Al6PAs4Sb (P3m1) was studied in HSE06, where its CBM effective mass equals 0.38 m0. Within HSE06, Al4PN3 (Pm-3m) is found to have a CBM effective mass of 0.27 m0. Within r2SCAN, Mg2In2BrCl5 (I4/mmm) is found to have a CBM effective mass of 0.39 m0. Au2GeS3 (Cc) was studied in HSE06, where its CBM effective mass equals 0.28 m0. KNa2PS4 (I-42m) was studied in PBEsol, where its CBM effective mass equals 0.69 m0. SrCaSn2O6 (strontium calcium tin oxide) (Amm2) was studied in r2SCAN, where its CBM effective mass equals 0.34 m0. Lu2Si2O7 (Fd-3m) was studied in r2SCAN, where its CBM effective mass equals 1.22 m0. Within r2SCAN, HgZn4STe4 (I-4) is found to have a CBM effective mass of 0.10 m0. Within r2SCAN, In3BP4 (Amm2) is found to have a CBM effective mass of 0.11 m0. Within mBJ, AgNa2PO4 (I-42m) is found to have a CBM effective mass of 0.60 m0. ZrSi3C4 (P-4m2) was studied in PBEsol, where its CBM effective mass equals 0.49 m0. ordered In0.875Al0.125P (F-43m) was studied in PBEsol, where its CBM effective mass equals 0.07 m0. Within r2SCAN+D3(BJ), SrCa2F6 (strontium calcium fluoride) (P-31m) is found to have a CBM effective mass of 0.58 m0. Al2NP (Pmn21) was studied in rMS-RPBEl, where its CBM effective mass equals 0.26 m0. Al4InAs3Sb2 (Imm2) was studied in LAK, where its CBM effective mass equals 0.19 m0. SrNa2SiO4 (I-42m) was studied in r2SCAN, where its CBM effective mass equals 0.44 m0.